Simulation summary

According to RPBE at r²SCAN's lattice, F on O's site in alpha-quartz SiO2 (P3221) (charge -1, C1 symmetry, atom: the defect's F, with 1 Si as neighbours) has an ωE (stiffest axis, all other atoms clamped) of 514 cm⁻¹.
At the r²SCAN level, an O atom (bonded to 3 In and 1 Ga; 3.19 Å from the defect) at an O vacancy holding two H (charge +2; as one H on metal and a hydroxyl; the missing O was bonded to 1 In and 2 Ga; nearest metals In at 2.0 Å, Ga at 2.2 Å, Ga at 2.2 Å, Ga at 3.2 Å and In at 3.3 Å) in amorphous In-Ga oxide (In:Ga = 1:1) (remark: not checked against measurements; a learned potential made the glass; the structure isn't a minimum in HSE06; without the cell's charged background, about 0.2 eV higher per unit of positive charge; with the core hole its sign may differ) shows an initial-state O 1s binding energy relative to the average for oxygen in the defect-free film of 0.21 eV and an initial-state contribution to the O 1s binding energy shift, referenced to the same atom with no defect present of -0.03 eV.
At the RPBE//rev-vdW-DF2 level, surface decomposition of SiBr₃Cl* to SiBr₂Cl* + Br* on the Si termination of TaSi₂(101̄2) (remark: not checked against measurements) shows an energy of reaction with all species adsorbed separately of -0.80 eV.
According to ωB97X-D3(BJ), gaseous TaCl4(NMe2)⁻ (doublet, anion of: tetrachloro(dimethylamido)tantalum) has a widest angle at tantalum between Ta–Cl and Ta–N bonds of 109 °.
According to ωB97M-V//ωB97X-D3(BJ), the gas-phase reaction SiCl(CH3)3 + SiH(OSiH3)3 → SiH(CH3)3 + SiCl(OSiH3)3 (second reactant: a molecular model of a hydride; surface modeled: silica) (remark: not checked against measurements) has an enthalpy change of the reaction at 298 K of 10.6 kJ/mol, a ΔG_rxn (100 °C, 1 bar) of 3.6 kJ/mol, a ΔG_rxn (200 °C, 1 bar) of 2.5 kJ/mol, a ΔG_rxn (300 °C, 1 bar) of 1.4 kJ/mol and a ΔG_rxn (400 °C, 1 bar) of 0.5 kJ/mol.
According to r²SCAN, Li_Si in GeSi₃ (P4̄m2) (chemically ordered alloy, 2g lattice site, coordination shell of 2 Si and 2 Ge with mean radius 2.38 Å) has a nearest-neighbour distance dNN of Li (neighbour: Si), charge 0 of 2.36 Å, a Li off-site displacement, q = 0 of 0.48 Å, a nearest-neighbour distance dNN of Li (neighbour: Si), charge -2 of 2.36 Å and a Li off-site displacement, q = -2 of 0.07 Å.
At the transition-state theory on r²SCAN+rVV10 (no better than guessing on published processes) level, the initial uptake of MoCl5 after the inhibitor 1,3-dimethylimidazol-2-ylidene (100 Pa; a layer with a one-molecule gap in each cell wherever it stays) on bare W(110) versus amorphous Si₃N₄ with surface densities of 4.3 nm⁻² NH₂ and 4.3 nm⁻² NH (P_prec = 10 Pa) (remark: this method missed its lab check on sticking probabilities; first steps on ideal surfaces, not a film's selectivity; one patch of a glass that a learned potential made; the slab has a lower form; this approach missed its lab check on selectivity; uptake on Si3N4 may be too high; uptake on W(110) may be too high) shows a log10 of the relative uptake rate on W(110) versus Si₃N₄ at 250 °C of 0.0, a log10 of the relative uptake rate on W(110) versus Si₃N₄ at 400 °C of 0.1 and a log10 of the relative uptake rate on W(110) versus Si₃N₄ at 550 °C of 0.5.
At the HSE06-D3(BJ)//r²SCAN+rVV10 level, the reaction O-H* + Ru(EtCp)2 → O-Ru(EtCp)* + EtCpH (Ru(EtCp)2 = bis(ethylcyclopentadienyl)ruthenium) at a full inhibitor layer of 3-hexyne (bound by hexyne + H* → C6H11*; 2.5 per nm²), less one molecule per cell, on amorphous HfO2 with 6.7 OH per nm² (1.19 nm² cell) (remark: not checked against measurements; crowded by its periodic images; from a constrained structure, not a true saddle; one patch of a glass that a learned potential made) shows an activation barrier from the adsorbed state of 2.69 eV.
At the PBEsol on HSE06 geometries level, V_Si in zinc blende GeSi (an ordered alloy, charge -1, spin 3/2, about Td symmetry, nucleus: Si with 4 Ge at 2.40 to 2.41 Å, 4.76 Å from the atom with the most spin, mean of 12 alike) shows a local spin population from Voronoi analysis of 0.002 electrons.
According to scalar-relativistic r²SCAN, an isolated pair of neutral V and Ga atoms (lowest electronic state found, positive if the Ga end is positive) has a dipole moment with the atoms 0.6 Å apart of -2.51 D, a dipole moment with the atoms 0.7 Å apart of -3.22 D, a dipole moment with the atoms 0.8 Å apart of -3.76 D, a dipole moment with the atoms 0.9 Å apart of -5.38 D, a dipole moment with the atoms 1 Å apart of -5.76 D and a dipole moment with the atoms 1.1 Å apart of -5.37 D.
At the LAK on r²SCAN geometries level, an H atom (no metal; nearest O at 2.27 and 2.44 Å; H at 0.748 Å) at an O vacancy holding two H (charge +1; as H2; the missing O was bonded to 1 In, 2 Ga and 1 Zn; nearest metals Ga at 2.1 Å, Ga at 2.3 Å, In at 2.4 Å, Zn at 2.8 Å and Ga at 3.4 Å) in a-InGaZnO (In:Ga:Zn = 2:3:1) (remark: not checked against measurements; a learned potential made the glass; this form is never the stable one in HSE06) shows a ¹H isotropic hyperfine coupling constant of 21.5 MHz, a ¹H HFCC (smallest-magnitude principal component) of 18.7 MHz, a ¹H A-tensor principal value (middle by absolute value) of 21.3 MHz and a principal value of A(¹H) with the largest magnitude of 24.5 MHz.
At the rev-vdW-DF2 level, Cu(acac)2 adsorbed on Al-terminated θ-CuAl2(001) precovered with 5.5 C2H5 per nm² (1.83 nm² cell, acac: acetylacetonate) (remark: a rough estimate, and no saddle) shows an E_pen through the adlayer (relative to the gas phase) of 0.35 eV.
At the optB88-vdW//rev-vdW-DF2 level, HfSi(201) (Pnma) (outer planes as cut: Si/HfSi/Hf/Hf at depths of 0.0/0.6/1.2/1.4 Å, axes: 6.9 × 3.8 × 5.2 Å) (remark: not checked against measurements) shows an E_surf of 2.32 J/m².
According to optB88-vdW//r²SCAN+rVV10, the reaction O-H* + Mo(NtBu)2(NMe2)2 → O-Mo(NtBu)2(NMe2)* + HNMe2 (Mo(NtBu)2(NMe2)2 = bis(tert-butylimido)bis(dimethylamido)molybdenum) at a full inhibitor layer of aniline (bound by aniline + OH* → C6H6N* + H2O; 4.5 per nm²), less one molecule per cell, on a-Al₂O₃ slab with 7.2 surface OH per nm² (in-plane cell area 1.11 nm²) (remark: not checked against measurements; crowded by its periodic images; from a constrained structure, not a true saddle; one patch of a glass that a learned potential made; the slab has a lower form) has an activation barrier from the adsorbed state of 6.18 eV.
At the r²SCAN ΔSCF on r²SCAN+rVV10 geometries level, a Cl atom (in ClMoO2; bonded to Mo) of the adsorbed product of the step O-H* + MoO2Cl2 → O-MoO2Cl* + HCl on hydroxylated (010) surface of β-Ga₂O₃ with OH densities of 5.8 nm⁻² (terminal) and 5.8 nm⁻² (bridging) (adsorbed at a surface density of 0.73 × 10¹⁴ per cm²) (remark: not checked against measurements; the product may have lower forms) shows a Cl 2p3/2 XPS chemical shift referenced to the Cl atom bonded to Mo in the free MoO₂Cl₂ molecule of -2.39 eV, an initial-state contribution to the Cl 2p3/2 core-level shift relative to Cl bonded to Mo in gas-phase MoO₂Cl₂ of -1.23 eV and a Cl 2p3/2 final-state shift (screening part only) vs. Mo-bonded Cl in MoO₂Cl₂(g) of -1.16 eV.
At the transition-state theory on HSE06-D3(BJ)//r²SCAN+rVV10 with a ωB97M-V cluster correction level, the etch step (*Si)2SiCl2 + HCl(g) → (*Si)SiCl3 + *SiH (HCl breaking the Si-Si back bond; once the site has reacted with 1 Cl2) on silicon (100)-(2×1) with a single chlorine on each dimer atom (1.18 nm² slab cell) (remark: r2SCAN+rVV10 missed its lab check on barriers; includes the strain of a crowded layer) shows a lg(r/s⁻¹) per free surface site at 25 °C, starting from the gas at a pressure of 1 Torr of -25.4, a lg(r/s⁻¹) per free surface site at 250 °C, starting from the gas at a pressure of 1 Torr of -13.4, a lg(r/s⁻¹) per free surface site at 600 °C, starting from the gas at a pressure of 1 Torr of -6.9, a log10 k (k in s⁻¹) at 25 °C, starting from the adsorbed state of -19.1 and a log10 k (k in s⁻¹) at 250 °C, starting from the adsorbed state of -6.3.
According to LDA, rutile TiO2 with 2 N for O and 1 O vacancy in 8 formula units (lowest arrangement found, stress-free, space group Imm2, the ideal rutile cell's axes a ≤ b, single domain at 0 K and fixed strain) (remark: the same calculation in r2SCAN+rVV10 missed its lab check; undoped rutile TiO2 comes out much too soft) has a c-axis large-signal dielectric constant κ for a ±1 MV/cm field swing of 82.7, a c-axis induced polarization at E = 1 MV/cm of 7.23 μC/cm² and a stored energy density U under an electric field of 1 MV/cm along c of 3.57 J/cm³.
At the r²SCAN with HSE06 band edges level, Niᵢ in monoclinic O₂Zr (growth conditions chosen to minimise the dopant's formation energy, Ni chemical potential 0 eV referenced to the element) (remark: a lower state may be missing; not checked against measurements) shows a defect formation energy of the +3 charge state for EF at the valence band edge of -4.63 eV, a defect formation energy of the +2 charge state for EF at the valence band edge of -3.84 eV, a defect formation energy of the +1 charge state for EF at the valence band edge of -1.04 eV, a defect formation energy of the 0 charge state for EF at the valence band edge of 2.79 eV and a midgap formation energy of 1.37 eV.
At the rev-vdW-DF2 level, Ru4Al13 (C2/m) shows a harmonic formation enthalpy at 298 K of -0.503 eV atom⁻¹.
According to LAK on r²SCAN geometries, an O atom (bonded to 3 In and 1 Zn; 3.33 Å from the defect) at an O vacancy (charge 0; the missing O was bonded to 2 In and 1 Ga; nearest metals In at 2.4 Å, In at 2.5 Å, Ga at 3.1 Å, Ga at 3.4 Å and In at 3.5 Å) in low-density a-InGaZnO₄ (ρ = 5.24 g/cm³) (remark: such values missed their lab check; a learned potential made the glass) has a ¹⁷O quadrupolar coupling constant C_Q of 2.61 MHz.
At the r²SCAN level, the Al adatom on the Al-terminated D0_22 Al₃Nb(001) surface (unreconstructed surface, lowest-energy termination) (remark: not checked against measurements; this ideal face wouldn't be stable in equilibrium) shows a Vineyard pre-exponential factor of 1.8 THz and a magnitude of the imaginary frequency at the transition state of 0.3 THz.
According to r²SCAN, amorphous indium gallium zinc oxide (In:Ga:Zn = 1:1:4 in atomic ratio) with interstitial oxygen (at a site where it rests at charge 0 as a peroxide ion, with O bonded to Zn at 1.94 Å, Zn at 1.94 Å, In at 2.54 Å, and O bonded to In at 2.12 Å, Zn at 2.21 Å) (remark: a learned potential made the glass; not checked against measurements, and a related check on crystals missed; a single hole may be bound too weakly; one site in one model; a lower form of another sort isn't counted) has an effective U of the defect of -0.69 eV.
According to r²SCAN ΔSCF, a Ga atom (neighbours O at 1.80, 1.83, 1.85 and 1.86 Å; nearest metal Zn at 2.89 Å) in amorphous gallium zinc oxide with an atomic Ga:Zn ratio of 1:1 (no defects, quench #1) (remark: not checked against measurements; a learned potential made the glass) has a core-electron binding energy shift ΔCEBE of Ga 2p from the Ga mean in the defect-free film of -0.38 eV.
At the LAK on r²SCAN geometries level, an O atom (bonded to 4 Zn; 3.06 Å from the defect) at an O vacancy (charge 0; the missing O was bonded to 2 In and 2 Zn; nearest metals Zn at 1.7 Å, Zn at 1.8 Å, In at 2.4 Å, In at 2.7 Å and Zn at 2.7 Å) in a-InGaZnO (In:Ga:Zn = 5:1:3) (remark: such values missed their lab check; a learned potential made the glass) shows a ¹⁷O quadrupolar coupling constant C_Q of 2.45 MHz.